Relaxed structures from a DFT study of these cases:
- W on Ga's site with added H near the interface of amorphous SiO2 on amorphous InGaZnO4 (model 2)
- W on Ga's site near the interface of amorphous SiO2 on amorphous InGaZnO4 (model 2)

They can include metastable forms and reference structures, such as a clean host or a free molecule. Learned potentials proposed many of the starting structures, and made any amorphous part.

A periodic cell (Ga19HIn20O150Si35WZn20, charge +4), relaxed in r2SCAN:
246
Lattice="11 0 0 0 11 0 0 0 26.7144" pbc="T T T"
O 7.014 1.422 0.135
In 8.422 5.825 0.097
O 7.287 3.927 0.583
Zn 10.723 3.524 0.666
O 6.676 6.923 0.708
O 9.639 10.488 0.813
Zn 5.812 0.158 0.861
O 6.696 9.469 0.896
Ga 2.527 10.521 1.044
Zn 2.713 7.604 1.137
O 9.745 7.76 1.215
Zn 2.38 2.571 1.699
O 3.953 6.293 1.692
O 4.173 0.092 1.781
O 1.469 9.172 1.774
Zn 10.508 0.637 2.148
O 9.767 2.491 2.128
O 1.061 4.1 2.051
O 9.075 5.362 2.124
In 8.462 9.172 2.137
O 1.503 0.889 2.17
Zn 10.732 6.544 2.322
In 7.947 3.509 2.61
In 5.736 6.681 2.577
O 3.53 3.327 2.987
O 1.479 6.845 2.965
In 2.822 5.255 3.146
O 6.625 2.07 3.333
O 7.468 7.713 3.448
O 9.033 10.807 3.404
Ga 4.56 10.366 3.474
Ga 1.65 8.591 3.592
O 6.795 5.139 3.717
In 0.041 3.462 3.757
O 3.542 8.856 3.766
O 6.357 10.268 3.823
Ga 8.51 6.057 3.858
Zn 4.848 2.463 4.044
Zn 1.906 0.723 4.098
Ga 7.501 0.695 4.178
O 4.475 6.339 4.403
O 10.053 6.85 4.439
O 3.821 0.704 4.53
O 9.198 4.123 4.471
O 0.845 10.002 4.536
O 0.452 1.767 4.884
O 1.554 4.663 5.097
Zn 6.877 8.722 5.137
Zn 10.011 10.96 5.136
Ga 5.752 5.282 5.386
Ga 3.758 7.781 5.452
O 8.576 1.341 5.569
O 4.643 3.731 5.608
O 1.821 7.822 5.559
In 0.295 6.321 6.018
Ga 2.86 3.769 6.136
O 5.05 9.087 6.077
O 8.347 9.627 6.092
O 6.696 6.856 6.231
In 8.94 3.27 6.4
Ga 1.07 9.471 6.377
O 6.08 1.095 6.549
O 7.02 4.331 6.541
In 4.288 0.15 6.574
O 2.608 1.963 6.68
Ga 0.79 1.6 6.812
O 10.972 10.955 6.925
O 4.045 6.675 6.988
Zn 7.807 0.428 7.23
O 9.562 5.349 7.152
O 2.621 10.052 7.163
Zn 6.054 2.843 7.355
Ga 7.774 5.892 7.399
O 10.872 8.334 7.432
O 10.75 2.92 7.515
Ga 9.084 8.864 7.549
Zn 5.452 7.881 7.621
O 2.874 4.279 7.894
O 8.031 2.287 8.207
O 1.043 6.097 8.167
Ga 2.99 6.082 8.366
Zn 10.964 4.541 8.464
O 8.278 7.474 8.502
Zn 3.192 2.547 8.712
O 4.281 0.704 8.809
O 8.428 10.174 8.78
Ga 0.678 7.757 9.138
O 5.284 3.185 9.181
O 7.335 5.226 9.191
O 2.571 7.926 9.179
In 2.628 10.393 9.183
O 1.681 1.348 9.299
O 5.452 8.458 9.424
Ga 8.735 2.719 9.813
Ga 5.649 4.866 9.843
O 4.25 6.021 9.832
Ga 8.822 6.2 9.921
O 0.663 9.594 9.984
Zn 9.937 10.493 9.972
O 9.713 4.354 10.214
In 7.254 8.98 10.221
In 5.545 1.397 10.303
O 10.405 7.142 10.355
O 9.875 1.405 10.533
O 2.979 3.725 10.573
Ga 3.981 7.811 10.556
Ga 0.685 1.539 10.758
O 3.485 9.81 11.041
O 7.429 2.285 11.132
O 7.925 7.113 11.314
O 6.27 10.688 11.324
O 8.883 9.707 11.542
O 5.949 4.83 11.782
O 2.487 7.424 11.877
In 1.595 9.376 11.919
O 4.168 1.898 12.049
O 1.014 3.035 11.977
Zn 10.559 4.5 12.014
O 1.038 0.453 12.199
W 2.959 3.214 12.225
H 5.041 4.804 12.179
O 5.109 7.872 12.284
In 7.955 0.491 12.361
In 9.731 7.881 12.377
In 4.69 9.957 12.739
Zn 6.981 3.398 12.753
O 3.662 4.674 12.992
O 10.648 6.096 12.992
In 6.795 6.584 12.977
In 3.511 6.773 13.499
O 6.66 1.76 13.646
O 0.286 8.83 13.588
O 7.999 4.815 13.656
O 9.435 0.658 13.806
In 0.429 1.731 13.756
O 10.204 3.438 13.835
O 2.653 9.822 13.847
O 8.274 7.711 14.019
O 2.318 2.666 14.273
O 5.87 10.436 14.29
O 5.373 6.359 14.492
Si 9.052 4.163 14.724
Zn 0.389 6.059 14.679
Si 1.268 9.612 14.656
Si 5.919 0.946 14.868
O 0.41 10.958 15.133
O 4.432 1.487 15.21
O 2.146 6.482 15.215
Si 9.728 10.993 15.262
Si 8.195 8.227 15.56
O 8.944 9.654 15.57
Si 3.276 2.525 15.651
O 8.186 3.207 15.661
O 9.908 5.164 15.789
O 4.029 8.089 15.801
Si 5.391 7.188 15.909
O 6.646 8.18 16.021
O 4.011 3.907 16.107
O 1.462 8.84 16.052
O 6.84 1.037 16.203
Si 2.537 7.666 16.319
O 9.476 1.069 16.409
Si 8.12 1.916 16.646
O 8.982 7.336 16.638
O 2.308 2.007 16.832
O 5.273 6.091 17.062
Si 9.415 5.916 17.248
Si 4.733 4.593 17.406
O 2.568 7.312 17.848
O 6.004 3.751 17.919
O 8.252 5.072 17.937
O 0.503 0.67 18.207
O 8.155 2.42 18.159
O 10.642 6.156 18.24
Si 1.782 1.686 18.347
Si 7.465 3.809 18.624
O 3.668 4.697 18.593
O 1.308 3.034 19.113
O 2.944 0.927 19.199
O 9.907 9.634 19.271
Si 2.622 7.787 19.416
Si 10.822 10.976 19.515
O 3.11 9.307 19.572
Si 10.907 6.463 19.847
O 1.151 7.476 19.977
Si 3.816 5.235 20.128
O 7.503 3.87 20.22
O 3.655 6.834 20.165
O 9.893 1.05 20.306
Si 2.671 10.713 20.264
O 0.165 5.002 20.506
O 9.694 7.31 20.512
O 1.078 10.622 20.485
Si 1.253 3.784 20.562
Si 9.315 8.89 20.637
O 5.28 5.013 20.673
O 2.679 4.448 20.944
O 7.72 8.962 20.957
Si 6.522 4.358 21.426
O 3.364 0.002 21.683
O 0.97 2.67 21.698
O 7.757 0.47 21.811
Si 9.377 0.518 21.755
O 9.872 9.922 21.817
O 5.605 9.847 22.183
Si 7.199 9.964 22.152
O 5.934 3.114 22.271
O 7.243 5.45 22.337
O 9.992 1.448 22.923
Si 4.399 10.662 22.874
Si 0.425 2.185 23.129
O 9.554 4.962 23.433
O 8.771 7.387 23.374
O 5.014 0.998 23.557
Si 8.208 5.87 23.558
Si 5.372 2.563 23.66
O 7.783 9.726 23.66
O 1.327 1.169 24.041
O 3.719 9.795 24.06
O 3.985 3.278 24.193
O 0.429 3.426 24.155
O 0.911 5.947 24.287
Si 8.813 8.677 24.347
Si 10.743 4.836 24.489
O 6.516 2.866 24.787
O 3.202 7.294 24.772
O 10.257 9.201 24.783
O 7.526 5.667 24.983
Si 3.935 8.679 25.207
Si 2.052 6.321 25.366
O 5.531 8.403 25.372
Si 1.144 1.284 25.65
Si 3.478 3.482 25.709
O 8.11 8.249 25.781
O 2.767 4.918 25.904
O 10.224 4.849 26.059
O 10.71 1.841 26.229
O 2.347 2.348 26.268
O 1.429 10.832 26.297
Si 6.395 2.917 26.398
Si 6.662 8.261 26.488
Zn 8.948 0.995 26.579
O 1.312 7.12 26.579
O 4.771 3.132 26.689
In 0.006 8.962 26.669
O 3.467 9.139 26.696

A periodic cell (Ga19HIn20O150Si35WZn20, charge +4), relaxed in r2SCAN:
246
Lattice="11 0 0 0 11 0 0 0 26.7144" pbc="T T T"
O 7.011 1.428 0.118
In 8.412 5.837 0.093
O 7.287 3.93 0.572
Zn 10.719 3.533 0.664
O 6.653 6.921 0.696
Zn 5.81 0.165 0.842
O 9.632 10.49 0.803
O 6.686 9.471 0.888
Ga 2.524 10.518 1.043
Zn 2.708 7.599 1.135
O 9.741 7.762 1.214
Zn 2.384 2.564 1.689
O 3.945 6.282 1.676
O 4.173 0.097 1.767
O 1.464 9.171 1.775
O 1.064 4.092 2.048
Zn 10.507 0.636 2.14
O 9.767 2.491 2.123
O 9.072 5.364 2.12
In 8.453 9.175 2.126
O 1.502 0.885 2.169
Zn 10.727 6.547 2.322
In 7.949 3.51 2.6
In 5.732 6.661 2.565
O 3.539 3.32 2.97
O 1.477 6.839 2.962
In 2.821 5.244 3.132
O 6.638 2.066 3.327
O 7.467 7.702 3.429
O 9.041 10.807 3.39
Ga 4.57 10.365 3.454
Ga 1.654 8.585 3.589
O 6.8 5.129 3.712
O 3.548 8.857 3.748
In 0.044 3.448 3.752
O 6.367 10.27 3.806
Ga 8.509 6.052 3.859
Zn 4.859 2.462 4.028
Zn 1.911 0.714 4.094
Ga 7.517 0.693 4.167
O 4.487 6.332 4.377
O 10.056 6.841 4.441
O 3.831 0.7 4.515
O 9.206 4.111 4.471
O 0.845 9.993 4.544
O 0.452 1.752 4.881
O 1.563 4.643 5.091
Zn 6.882 8.707 5.106
Zn 10.004 10.901 5.141
Ga 5.751 5.273 5.385
Ga 3.776 7.774 5.427
O 1.842 7.814 5.545
O 8.591 1.315 5.576
O 4.646 3.724 5.585
In 0.317 6.305 6.004
O 8.397 9.584 6.015
Ga 2.872 3.746 6.125
O 5.074 9.075 6.054
O 6.723 6.831 6.222
In 8.95 3.252 6.397
Ga 1.093 9.455 6.377
In 4.312 0.145 6.549
O 6.096 1.103 6.55
O 7.029 4.301 6.529
O 2.611 1.943 6.672
Ga 0.793 1.584 6.793
O 4.082 6.645 6.94
O 10.988 10.932 6.954
O 2.65 10.047 7.14
Zn 7.811 0.418 7.221
O 9.581 5.33 7.159
Zn 6.073 2.842 7.402
Ga 7.777 5.849 7.403
O 10.894 8.3 7.412
O 10.751 2.888 7.527
Ga 9.094 8.807 7.478
Zn 5.471 7.856 7.601
O 2.92 4.247 7.885
O 1.099 6.064 8.128
O 8.032 2.266 8.233
Ga 3.062 6.05 8.344
Zn 0.005 4.523 8.446
O 8.286 7.465 8.484
Zn 3.228 2.529 8.712
O 8.451 10.158 8.692
O 4.31 0.718 8.796
Ga 0.737 7.709 9.111
O 2.628 7.904 9.129
O 5.345 3.178 9.232
O 7.395 5.174 9.184
In 2.682 10.381 9.159
O 1.71 1.337 9.329
O 5.474 8.525 9.375
Zn 10.055 10.441 9.727
Ga 8.74 2.75 9.815
O 4.351 6.046 9.764
Ga 8.861 6.165 9.895
O 0.745 9.563 9.925
Ga 5.713 4.845 9.999
O 9.775 4.306 10.225
In 7.317 8.92 10.155
In 5.587 1.382 10.3
O 10.464 7.069 10.315
O 9.851 1.331 10.497
Ga 4.033 7.802 10.51
O 3.053 3.782 10.55
Ga 0.681 1.498 10.763
O 3.523 9.859 11.031
O 7.496 2.276 11.225
O 7.97 7.101 11.269
O 6.415 10.703 11.305
O 9.049 9.611 11.371
O 6.012 4.832 11.812
O 2.523 7.441 11.809
In 1.628 9.374 11.896
In 8.301 0.441 12.042
O 1.064 3.001 11.95
Zn 10.601 4.482 12.022
O 4.245 1.938 12.069
O 0.935 0.405 12.204
W 2.976 3.27 12.191
O 5.146 7.904 12.221
In 9.762 7.808 12.352
Zn 7.031 3.497 12.729
In 4.779 9.954 12.686
In 6.759 6.494 12.884
O 10.732 6.069 12.991
O 3.406 4.712 13.078
H 5.296 2.078 13.236
In 3.53 6.785 13.437
O 0.3 8.789 13.554
O 8.117 4.814 13.671
O 9.314 0.735 13.798
In 0.495 1.714 13.787
O 2.646 9.826 13.819
O 6.05 2.183 13.884
O 10.313 3.426 13.858
O 8.237 7.667 13.938
O 5.879 10.597 14.231
O 2.383 2.551 14.281
O 5.346 6.409 14.456
Si 1.256 9.598 14.619
Si 9.14 4.142 14.732
Zn 0.452 6.038 14.69
Si 5.751 0.974 15.04
O 0.345 10.934 15.058
O 2.191 6.537 15.2
Si 9.664 10.979 15.2
Si 8.192 8.178 15.478
O 8.917 9.616 15.461
O 4.258 1.251 15.574
O 8.251 3.16 15.62
Si 3.194 2.464 15.737
O 9.987 5.121 15.821
Si 5.383 7.192 15.891
O 4.058 8.147 15.862
O 6.663 8.153 16
O 1.468 8.881 16.04
O 4.007 3.823 16.12
O 6.831 1.087 16.216
Si 2.553 7.713 16.315
O 9.444 0.989 16.412
O 9.023 7.309 16.546
Si 8.149 1.916 16.65
O 2.103 2.104 16.861
O 5.254 6.059 17.012
Si 9.433 5.917 17.233
Si 4.725 4.567 17.39
O 2.517 7.335 17.842
O 6.007 3.741 17.906
O 8.24 5.09 17.895
O 8.19 2.45 18.15
O 0.402 0.704 18.249
O 10.61 6.184 18.274
Si 1.666 1.73 18.385
Si 7.468 3.829 18.606
O 3.665 4.69 18.583
O 2.855 0.964 19.199
O 1.214 3.078 19.156
O 9.841 9.654 19.308
Si 2.588 7.811 19.406
O 3.067 9.336 19.563
Si 10.754 10.993 19.558
Si 10.876 6.497 19.878
O 1.125 7.505 19.995
Si 3.796 5.252 20.112
O 3.632 6.852 20.135
O 7.49 3.901 20.201
Si 2.616 10.736 20.262
O 9.838 1.068 20.36
O 9.662 7.334 20.548
O 1.027 10.632 20.504
Si 1.212 3.827 20.6
O 0.13 5.048 20.561
O 5.258 5.037 20.672
Si 9.268 8.906 20.676
O 2.655 4.477 20.936
O 7.674 8.976 20.992
Si 6.506 4.377 21.412
O 3.327 0.02 21.675
O 0.941 2.704 21.731
Si 9.335 0.532 21.809
O 7.715 0.485 21.87
O 9.829 9.935 21.859
O 5.562 9.856 22.201
Si 7.155 9.974 22.189
O 5.922 3.128 22.254
O 7.236 5.459 22.328
Si 4.355 10.683 22.874
O 9.965 1.463 22.968
Si 0.402 2.2 23.156
O 9.546 4.967 23.436
O 8.759 7.393 23.377
O 4.977 1.021 23.546
Si 5.357 2.581 23.645
Si 8.197 5.873 23.555
O 7.741 9.72 23.693
O 1.318 1.177 24.046
O 3.684 9.818 24.069
O 3.978 3.306 24.184
O 0.417 3.435 24.189
O 0.901 5.958 24.282
Si 8.795 8.677 24.355
Si 10.732 4.851 24.497
O 6.507 2.872 24.77
O 3.193 7.304 24.762
O 10.236 9.21 24.786
O 7.514 5.664 24.978
Si 3.921 8.69 25.202
Si 2.044 6.33 25.36
O 5.519 8.418 25.36
Si 1.144 1.289 25.656
Si 3.474 3.495 25.703
O 8.101 8.233 25.789
O 2.756 4.928 25.901
O 10.216 4.87 26.067
O 10.711 1.844 26.239
O 2.35 2.352 26.265
O 1.427 10.834 26.296
Si 6.393 2.925 26.383
Si 6.644 8.262 26.482
Zn 8.945 0.999 26.571
O 1.306 7.13 26.572
O 4.771 3.145 26.677
In 0 8.965 26.666
O 3.46 9.136 26.698

A periodic cell (Ga19HIn20O150Si35WZn20, charge +4), relaxed in r2SCAN:
246
Lattice="11 0 0 0 11 0 0 0 26.7144" pbc="T T T"
O 7.036 1.422 0.135
In 8.455 5.824 0.103
O 3.493 9.079 0.054
Zn 10.748 3.507 0.645
O 7.303 3.928 0.587
O 6.71 6.911 0.722
O 9.653 10.48 0.818
Zn 5.834 0.156 0.853
O 6.713 9.463 0.895
Ga 2.538 10.496 1.051
Zn 2.696 7.56 1.163
O 9.749 7.751 1.213
Zn 2.405 2.55 1.686
O 3.973 6.249 1.663
O 4.188 0.095 1.763
O 1.444 9.17 1.774
O 1.092 4.089 2.017
O 9.784 2.484 2.109
O 9.11 5.348 2.12
In 8.472 9.169 2.145
Zn 10.524 0.626 2.16
O 1.521 0.874 2.155
Zn 10.753 6.546 2.313
In 7.967 3.498 2.605
In 5.747 6.659 2.564
O 1.51 6.842 2.936
O 3.523 3.292 3.013
In 2.841 5.233 3.12
O 6.647 2.062 3.329
O 7.484 7.7 3.446
Ga 4.584 10.353 3.445
O 9.038 10.805 3.402
Ga 1.646 8.591 3.587
In 0.054 3.476 3.72
O 6.818 5.129 3.7
O 3.549 8.852 3.732
Ga 8.534 6.05 3.845
O 6.378 10.258 3.808
Zn 4.875 2.445 4.041
Zn 1.937 0.725 4.08
Ga 7.506 0.694 4.203
O 4.495 6.33 4.369
O 10.079 6.854 4.417
O 3.848 0.684 4.512
O 9.221 4.125 4.459
O 0.855 10.014 4.528
O 0.474 1.781 4.832
O 1.563 4.678 5.057
Zn 6.9 8.703 5.128
Zn 10.012 10.911 5.131
Ga 5.776 5.283 5.366
Ga 3.77 7.779 5.406
O 1.825 7.835 5.527
O 8.628 1.339 5.562
O 4.671 3.732 5.595
In 0.312 6.332 6.008
O 5.079 9.065 6.044
Ga 2.873 3.781 6.074
O 8.378 9.623 6.07
O 6.699 6.839 6.231
In 8.97 3.27 6.388
Ga 1.095 9.485 6.37
In 4.365 0.095 6.528
O 6.132 1.107 6.456
O 7.058 4.322 6.505
O 2.616 1.971 6.621
Ga 0.796 1.62 6.727
O 4.028 6.684 6.924
O 0.003 10.972 6.913
O 9.595 5.353 7.135
O 2.652 10.065 7.139
Zn 7.84 0.444 7.222
Zn 6.063 2.852 7.309
Ga 7.792 5.872 7.388
O 10.89 8.348 7.422
O 10.778 2.913 7.508
Ga 9.095 8.86 7.538
Zn 5.442 7.845 7.624
O 2.875 4.274 7.835
O 8.039 2.284 8.195
O 1.079 6.113 8.155
Ga 3.032 6.071 8.333
Zn 0.017 4.544 8.441
Zn 3.289 2.514 8.547
O 8.271 7.474 8.467
O 4.373 0.681 8.704
O 8.441 10.176 8.766
O 5.267 3.227 9.126
Ga 0.705 7.774 9.122
O 7.404 5.181 9.175
O 2.592 7.952 9.164
In 2.71 10.391 9.159
O 1.875 1.401 9.391
O 5.429 8.633 9.358
O 4.466 6.172 9.619
Ga 8.76 2.74 9.79
Ga 5.714 4.87 9.918
Ga 8.836 6.226 9.887
O 0.689 9.642 9.968
Zn 9.933 10.492 9.97
In 5.593 1.425 10.212
O 9.766 4.358 10.186
In 7.238 9.01 10.209
O 10.405 7.188 10.331
O 2.84 4.448 10.397
O 9.926 1.425 10.481
Ga 4.027 7.833 10.508
Ga 0.726 1.474 10.727
O 7.45 2.279 11.096
O 3.476 9.852 11.05
O 7.905 7.136 11.261
O 6.244 10.728 11.32
O 8.863 9.747 11.546
O 4.085 2.211 11.68
W 2.912 3.554 11.838
O 5.809 4.824 11.782
O 2.514 7.419 11.83
O 1.109 3.036 11.903
In 1.596 9.349 11.9
Zn 10.492 4.535 11.987
O 0.974 0.431 12.214
O 5.117 7.881 12.228
In 7.918 0.531 12.36
In 9.669 7.899 12.367
Zn 6.763 3.432 12.678
In 4.707 9.927 12.724
In 6.72 6.454 12.868
O 10.622 6.124 12.96
O 3.123 4.667 13.226
In 3.501 6.759 13.468
O 6.584 1.789 13.612
O 7.985 4.748 13.625
O 0.285 8.799 13.586
In 0.373 1.708 13.71
O 9.374 0.711 13.841
O 10.251 3.458 13.754
O 2.635 9.826 13.83
O 8.191 7.629 13.955
O 5.853 10.449 14.288
H 2.248 3.656 14.358
O 5.325 6.357 14.47
Zn 0.363 6.161 14.643
Si 1.254 9.613 14.644
O 2.11 2.747 14.704
Si 9.066 4.136 14.668
Si 5.883 0.965 14.842
O 0.375 10.96 15.101
O 4.368 1.484 15.153
O 2.113 6.524 15.233
Si 9.69 10.96 15.253
O 8.931 9.588 15.439
Si 8.162 8.169 15.485
O 8.298 3.124 15.629
O 9.918 5.144 15.741
O 4.019 8.109 15.81
Si 3.321 2.459 15.876
Si 5.365 7.185 15.886
O 6.633 8.159 15.999
O 1.46 8.885 16.064
O 6.774 1.095 16.191
O 4.015 3.874 16.212
Si 2.526 7.7 16.333
O 9.403 0.926 16.485
O 8.982 7.308 16.568
Si 8.111 1.883 16.652
O 2.482 1.828 17.058
O 5.255 6.101 17.057
Si 9.416 5.894 17.197
Si 4.734 4.625 17.478
O 8.252 5.054 17.892
O 2.573 7.356 17.869
O 5.995 3.772 17.975
O 8.135 2.416 18.155
O 10.618 6.149 18.22
O 0.523 0.626 18.303
Si 1.798 1.628 18.515
Si 7.476 3.815 18.629
O 3.656 4.728 18.648
O 1.301 3.031 19.147
O 9.866 9.603 19.305
O 2.917 0.928 19.449
Si 2.593 7.784 19.449
Si 10.792 10.927 19.582
O 3.075 9.299 19.663
Si 10.867 6.448 19.832
O 1.111 7.46 19.971
O 7.516 3.905 20.223
Si 3.791 5.241 20.193
O 3.615 6.836 20.223
O 9.858 1.016 20.346
Si 2.613 10.659 20.423
O 0.132 4.993 20.5
O 9.647 7.277 20.509
Si 1.224 3.785 20.594
O 1.016 10.553 20.588
O 5.26 5.01 20.726
Si 9.263 8.854 20.663
O 2.647 4.447 20.993
O 7.668 8.931 20.985
Si 6.53 4.362 21.441
O 0.924 2.656 21.709
O 7.717 0.445 21.842
Si 9.338 0.486 21.794
O 3.281 10.926 21.848
O 9.814 9.883 21.851
O 5.569 9.82 22.237
Si 7.162 9.936 22.186
O 5.97 3.095 22.273
O 7.245 5.455 22.351
O 9.968 1.413 22.957
Si 4.394 10.643 22.971
Si 0.401 2.159 23.145
O 9.567 4.959 23.424
O 8.79 7.386 23.377
O 5.039 0.994 23.59
Si 8.223 5.869 23.564
Si 5.401 2.56 23.667
O 7.76 9.705 23.689
O 1.327 1.148 24.037
O 4.013 3.282 24.189
O 0.419 3.405 24.163
O 3.742 9.814 24.191
O 0.929 5.926 24.279
Si 8.823 8.673 24.354
Si 10.752 4.825 24.484
O 6.544 2.874 24.791
O 3.21 7.28 24.791
O 10.262 9.211 24.785
O 7.551 5.663 24.992
Si 3.953 8.641 25.273
Si 2.056 6.301 25.372
O 5.547 8.354 25.395
Si 1.171 1.257 25.648
Si 3.497 3.47 25.705
O 8.134 8.233 25.791
O 2.771 4.897 25.905
O 10.239 4.84 26.053
O 10.74 1.815 26.233
O 2.375 2.323 26.255
O 1.467 10.802 26.283
Si 6.416 2.917 26.402
Si 6.688 8.245 26.501
Zn 8.969 0.99 26.589
O 1.306 7.098 26.579
O 4.79 3.125 26.688
In 0.012 8.957 26.672

A periodic cell (Ga19In20O150Si35WZn20, charge +3), relaxed in HSE06:
245
Lattice="11 0 0 0 11 0 0 0 26.7144" pbc="T T T"
O 7.003 1.387 0.103
In 8.374 5.739 0.065
O 7.292 3.875 0.562
Zn 10.727 3.534 0.665
O 6.692 6.893 0.7
Zn 5.821 0.108 0.844
O 9.655 10.51 0.813
O 6.735 9.438 0.891
Ga 2.543 10.533 1.042
Zn 2.726 7.609 1.134
O 9.801 7.828 1.277
Zn 2.376 2.597 1.703
O 3.982 6.319 1.7
O 4.193 0.068 1.782
O 1.498 9.183 1.765
O 9.762 2.503 2.108
O 1.052 4.11 2.053
O 9.056 5.373 2.084
Zn 10.517 0.66 2.16
O 1.527 0.9 2.155
In 8.487 9.188 2.151
Zn 10.743 6.553 2.341
In 7.959 3.512 2.616
In 5.758 6.689 2.582
O 3.566 3.373 2.926
O 1.516 6.858 2.943
In 2.861 5.282 3.162
O 6.64 2.088 3.337
O 7.48 7.723 3.442
O 9.034 10.82 3.401
Ga 4.573 10.382 3.495
Ga 1.667 8.597 3.593
O 6.806 5.153 3.707
In 0.053 3.492 3.761
Ga 8.513 6.063 3.836
O 3.547 8.883 3.773
O 6.369 10.287 3.826
Zn 4.844 2.495 4.035
Zn 1.915 0.714 4.09
Ga 7.508 0.713 4.183
O 9.196 4.113 4.437
O 4.497 6.376 4.388
O 10.082 6.803 4.409
O 3.835 0.722 4.536
O 0.851 10.004 4.527
O 0.474 1.791 4.834
O 1.563 4.685 5.082
Zn 6.884 8.73 5.154
Zn 9.979 10.914 5.161
Ga 5.753 5.295 5.386
O 4.609 3.789 5.542
O 1.821 7.84 5.545
Ga 3.767 7.805 5.45
O 8.577 1.346 5.573
In 0.303 6.335 6.027
Ga 2.861 3.795 6.142
O 5.058 9.11 6.075
O 8.381 9.625 6.089
O 6.688 6.846 6.226
In 8.939 3.287 6.382
Ga 1.091 9.49 6.38
O 7.014 4.32 6.528
In 4.302 0.181 6.597
O 6.086 1.125 6.59
O 2.609 1.99 6.666
Ga 0.794 1.635 6.752
O 0.004 10.984 6.893
O 4.027 6.702 6.966
O 9.547 5.361 7.109
O 2.636 10.078 7.17
Zn 7.816 0.448 7.256
O 10.774 2.971 7.428
Ga 7.756 5.882 7.408
O 10.879 8.36 7.423
Zn 6.132 2.85 7.476
Zn 5.437 7.883 7.63
Ga 9.086 8.866 7.567
O 2.89 4.301 7.89
O 1.032 6.101 8.139
O 8.071 2.318 8.209
Ga 3.002 6.098 8.366
Zn 10.91 4.563 8.465
O 8.273 7.474 8.471
Zn 3.218 2.587 8.732
O 4.298 0.72 8.816
O 8.429 10.169 8.79
Ga 0.673 7.762 9.134
O 5.295 3.202 9.244
O 7.321 5.247 9.178
O 2.557 7.923 9.162
In 2.631 10.432 9.188
O 1.737 1.383 9.343
O 5.447 8.527 9.407
Ga 8.72 2.72 9.85
O 4.301 6.078 9.771
Ga 8.782 6.228 9.919
Ga 5.659 4.875 9.998
O 0.663 9.608 9.971
Zn 9.921 10.502 10.023
O 9.702 4.359 10.209
O 10.381 7.159 10.337
In 7.227 9.014 10.251
In 5.509 1.411 10.357
O 9.916 1.429 10.474
Ga 3.983 7.823 10.532
O 2.999 3.853 10.605
Ga 0.702 1.548 10.769
O 3.461 9.836 11.035
O 7.434 2.22 11.145
O 7.909 7.165 11.297
O 6.235 10.691 11.352
O 8.851 9.736 11.573
O 6.004 4.846 11.803
O 2.482 7.444 11.847
In 1.583 9.371 11.9
O 4.169 1.956 12.047
O 1.04 3.033 11.975
Zn 10.546 4.494 12.017
O 0.975 0.431 12.197
W 2.962 3.277 12.219
O 5.091 7.884 12.24
In 7.893 0.489 12.424
In 9.683 7.875 12.389
Zn 6.825 3.422 12.749
In 4.672 9.924 12.737
In 6.744 6.47 12.911
O 10.628 6.1 12.983
O 3.474 4.678 13.134
In 3.528 6.74 13.42
O 0.274 8.825 13.558
O 6.639 1.776 13.685
O 7.988 4.76 13.728
O 9.393 0.667 13.848
In 0.431 1.707 13.755
O 10.23 3.418 13.827
O 2.634 9.815 13.83
O 8.2 7.651 13.986
O 2.301 2.594 14.293
O 5.855 10.442 14.27
O 5.339 6.442 14.478
Si 1.25 9.599 14.63
Si 9.069 4.107 14.731
Zn 0.41 6.034 14.654
Si 5.9 0.935 14.88
O 0.388 10.938 15.115
O 2.163 6.528 15.17
O 4.421 1.459 15.252
Si 9.711 10.943 15.262
Si 8.171 8.168 15.52
O 8.967 9.568 15.499
Si 3.257 2.498 15.65
O 8.284 3.114 15.697
O 9.946 5.111 15.792
Si 5.372 7.217 15.909
O 4.033 8.145 15.884
O 6.647 8.179 16.048
O 1.448 8.849 16.036
O 3.988 3.884 16.105
O 6.822 1.003 16.215
Si 2.532 7.683 16.294
O 9.435 0.921 16.487
O 8.961 7.27 16.592
Si 8.122 1.837 16.671
O 2.309 1.998 16.854
O 5.259 6.079 17.028
Si 9.422 5.871 17.219
Si 4.73 4.584 17.376
O 2.501 7.286 17.819
O 6.005 3.745 17.88
O 8.277 5.015 17.92
O 0.516 0.67 18.224
O 8.118 2.362 18.179
O 10.62 6.153 18.236
Si 1.794 1.681 18.358
Si 7.457 3.776 18.595
O 3.694 4.682 18.59
O 1.322 3.028 19.125
O 2.952 0.919 19.211
O 9.918 9.633 19.273
Si 2.602 7.772 19.372
O 3.086 9.294 19.52
Si 10.834 10.971 19.519
Si 10.9 6.455 19.831
O 1.151 7.454 19.976
Si 3.82 5.245 20.11
O 3.658 6.842 20.117
O 7.472 3.865 20.19
Si 2.675 10.687 20.245
O 9.905 1.042 20.311
O 0.157 4.996 20.493
O 9.702 7.311 20.51
O 1.086 10.611 20.489
Si 1.258 3.794 20.558
Si 9.331 8.888 20.632
O 5.268 5.04 20.701
O 2.675 4.476 20.93
O 7.739 8.962 20.957
Si 6.521 4.364 21.405
O 0.982 2.69 21.705
O 3.385 10.941 21.659
O 7.781 0.462 21.827
Si 9.397 0.511 21.757
O 9.886 9.916 21.815
O 5.642 9.837 22.19
Si 7.232 9.954 22.161
O 5.945 3.122 22.259
O 7.274 5.445 22.3
O 10.012 1.445 22.917
Si 4.421 10.644 22.855
Si 0.436 2.193 23.128
O 9.57 4.964 23.423
O 8.784 7.376 23.369
O 5.007 1.001 23.512
Si 8.22 5.861 23.533
Si 5.375 2.559 23.636
O 7.817 9.711 23.666
O 1.339 1.182 24.037
O 3.759 9.786 24.052
O 3.996 3.278 24.173
O 0.428 3.43 24.154
O 0.927 5.941 24.283
Si 8.837 8.652 24.354
Si 10.752 4.842 24.485
O 3.223 7.298 24.749
O 6.518 2.836 24.767
O 10.275 9.166 24.803
O 7.516 5.643 24.942
Si 3.96 8.673 25.201
Si 2.073 6.329 25.35
O 5.551 8.387 25.383
Si 1.159 1.301 25.646
Si 3.492 3.488 25.686
O 8.131 8.207 25.777
O 2.8 4.931 25.877
O 10.216 4.856 26.044
O 10.725 1.852 26.215
O 2.354 2.372 26.247
O 1.454 10.854 26.29
Si 6.392 2.876 26.377
Si 6.689 8.231 26.489
Zn 8.962 0.996 26.568
O 1.341 7.131 26.555
O 4.78 3.122 26.659
In 0.02 8.974 26.692
O 3.485 9.147 26.676
